Q: What does DFT (PBEsol) give for Ti3Sr2BaO9 (space group No. 164) (remark: doubtful: it includes the strain energy of another functional's geometry)?
A: The enthalpy of formation is -3.25 eV atom⁻¹.

Q: What does DFT (PBEsol) give for AlB2-type NbB2 (space group P6/mmm) (+1% uniaxial strain along [1-100])?
A: The cell volume per atom is 9.1 Å³/atom.

Q: What does DFT (PBEsol) give for AlAgTi (space group No. 156)?
A: The bulk modulus B0 is 113 GPa.

Task: estimate the vdW-DF2 result for 3R-MoSSe (space group R3m) (+1% uniaxial strain along [11-20]).
Answer: lowest Γ-point phonon frequency excluding acoustic modes (imaginary reported as negative) 174.7 cm-1

Q: What does PET-MAD-S 1.6 (machine-learned potential) give for HfPN3 (space group No. 38)?
A: The lowest Γ-point phonon frequency excluding acoustic modes (imaginary reported as negative) is -41.43 cm-1.

Q: What does AM05 give for half-Heusler PtScSb (remark: without LO-TO splitting)?
A: The ω_max(Γ) is 229 cm-1.

Q: What does DFT (PBE) give for a 2D sheet of WTeO6 (remark: doubtful)?
A: The WF is 8.88 eV.

Task: estimate the DFT (PBE) result for HfVN2 (space group P4/mmm) (on the lattice of HfNbN2).
Answer: magnetization M 0.46 Bohr magnetons per atom